Calculated properties

According to PBE0-D3(BJ)/SMD//B3LYP-D4, the aqueous oxidation of the Ge-Ge bond of Ge(OH)2F-GeH3 (a cluster model of germanium) by peracetic acid (3 further explicit waters, etchant at 1 mol/L, an alternative to the lowest path found, multistep oxidation) (remark: this method missed its lab check; ωB97M-V's barriers for Ge and SiGe are far above those from measured etch rates) has a Gibbs free energy barrier at 25 °C (largest rise from the reactants or any preceding minimum) of 88.3 kJ/mol.
According to ωB97M-V/C-PCM//B3LYP-D4, the aqueous cleavage of the Si-O bond of Si(OH)2-O in the ring Si(OH)2O(SiH2O)3 (a cluster model of SiO2) by H2F3⁻ (3 further explicit waters, etchant at 1 mol/L, associative path) (remark: this method missed its lab check) has a Gibbs free energy barrier at 25 °C (largest rise from the reactants or any preceding minimum) of 49.4 kJ/mol and a log10 of the Eyring rate constant per bond (s⁻¹) at 25 °C and 1 M etchant of 4.1.
At the PBE0-D3(BJ)/SMD//B3LYP-D4 level, the aqueous cleavage of the Si-Si bond of Si(OH)3-SiH2F (a cluster model of silicon) by HF2⁻ (3 further explicit waters, etchant at 1 mol/L, associative path) (remark: this method missed its lab check) shows a Gibbs free energy barrier at 25 °C (largest rise from the reactants or any preceding minimum) of 61.9 kJ/mol and a log10 of the Eyring rate constant per bond (s⁻¹) at 25 °C and 1 M etchant of 2.0.
At the PBE0-D3(BJ)/SMD//B3LYP-D4 level, the aqueous cleavage of the Si-O bond of Si(OH)2F-OSi(OH)3 (a cluster model of SiO2) by water (helped by HF) (3 further explicit waters, etchant at 1 mol/L, associative path) (remark: this method missed its lab check) shows a Gibbs free energy barrier at 25 °C (largest rise from the reactants or any preceding minimum) of 58.5 kJ/mol and a log10 of the Eyring rate constant per bond (s⁻¹) at 25 °C and 1 M etchant of 2.5.
At the r²SCAN-D4/SMD//B3LYP-D4 level, the aqueous cleavage of the Ge-H bond of GeH3-H by NH2O⁻ (3 further explicit waters, etchant at 1 mol/L, direct path with no adduct) (remark: this method missed its lab check; a lower path may exist; ωB97M-V's barriers for Ge and SiGe are far above those from measured etch rates) shows a Gibbs free energy barrier at 25 °C (largest rise from the reactants or any preceding minimum) of 122.6 kJ/mol and a log10 of the Eyring rate constant per bond (s⁻¹) at 25 °C and 1 M etchant of -8.7.
At the ωB97M-V/SMD//B3LYP-D4 level, aqueous-phase scission of the tungsten–oxygen bond in WO2(OH)-OWO2OH (a molecular model for WO3) by the F⁻ ion (no added explicit water, 1 mol L⁻¹ etchant, pathway initiated by coordination of the incoming group at the metal) (remark: this method missed its lab check; the metal has fewer neighbors than in many solids, so may react far more easily than its film; the metal may hold too few waters; with so few waters the barrier may be far off; ωB97M-V's barriers on metals are below measured ones; forms with a further bridge, which can be much lower, were left out) shows a Gibbs free energy barrier at 25 °C (largest rise from the reactants or any preceding minimum) of 30.9 kJ/mol and a log10 of the Eyring rate constant per bond (s⁻¹) at 25 °C and 1 M etchant of 7.4.
At the r²SCAN-D4/SMD//B3LYP-D4 level, aqueous H3PO4 attack breaking the Si-O bond of Si(CH2CH2CF3)(OH)2-OSiH3 (cluster model of a low-k dielectric film or a silane monolayer) (second alternative to the lowest reaction path found, via an associative mechanism, 3 extra explicit waters, c(etchant) = 1 mol/L) (remark: this method missed its lab check) shows a Gibbs free energy barrier at 25 °C (largest rise from the reactants or any preceding minimum) of 81.8 kJ/mol.
At the ωB97M-V/SMD//B3LYP-D4 level, aqueous-phase oxidation of the Ge-Ge bond of GeH2(OH)-GeH3 (Ge cluster model) by H2O2 + F⁻ (cluster + 3 explicit waters, 1 mol dm⁻³ etchant as a preassociated complex, competing non-lowest path, multistep oxidation) (remark: this method missed its lab check; rough, as a constrained structure stands in for a saddle; probably too high, as this functional overestimates saddles with a long O-O bond; ωB97M-V's barriers for Ge and SiGe are far above those from measured etch rates) shows a Gibbs free energy barrier at 25 °C (largest rise from the reactants or any preceding minimum) of 139.6 kJ/mol.
At the ωB97M-V/C-PCM//B3LYP-D4 level, aqueous-phase scission of the germanium–oxygen bond in Ge(OH)3-OGe(OH)3 (a molecular model for GeO2) by the F⁻ ion (6 added explicit waters, c(etchant) = 1 mol/L, along the associative path) (remark: this method missed its lab check) shows a Gibbs free energy barrier at 25 °C (largest rise from the reactants or any preceding minimum) of 55.7 kJ/mol and a log10 of the Eyring rate constant per bond (s⁻¹) at 25 °C and 1 M etchant of 3.0.
At the r²SCAN-D4/SMD//B3LYP-D4 level, aq. HO2⁻ oxidation of SiH(SiH3)2-SiH3 (Si-Si bond, Si cluster model) (no additional explicit water molecules, 1 M etchant, stepwise oxidation) (remark: this method missed its lab check; with so few waters the barrier may be far off) shows a Gibbs free energy barrier at 25 °C (largest rise from the reactants or any preceding minimum) of 21.3 kJ/mol and a log10 of the Eyring rate constant per bond (s⁻¹) at 25 °C and 1 M etchant of 9.1.
According to LC-ωPBE-D3(BJ)/SMD//B3LYP-D4, Si–H oxidation in SiH(SiH3)F–H (Si cluster model) by CH3CO3H(aq) (stepwise oxidation mechanism, 3 additional explicit waters, etchant concentration 1 mol/L) (remark: this method missed its lab check) has a Gibbs free energy barrier at 25 °C (largest rise from the reactants or any preceding minimum) of 100.1 kJ/mol and a log10 of the Eyring rate constant per bond (s⁻¹) at 25 °C and 1 M etchant of -4.7.
According to DLPNO-CCSD(T)/CBS//B3LYP-D4 plus ωB97M-V/SMD solvation, the aqueous cleavage of the Si-O bond of Si(OSiH3)(OH)2-OSiH3 (a cluster model of SiO2) by F⁻ (1 further explicit water, etchant at 1 mol/L, associative path) (remark: this method missed its lab check; with so few waters the barrier may be far off) has a Gibbs free energy barrier at 25 °C (largest rise from the reactants or any preceding minimum) of 46.5 kJ/mol and a log10 of the Eyring rate constant per bond (s⁻¹) at 25 °C and 1 M etchant of 4.7.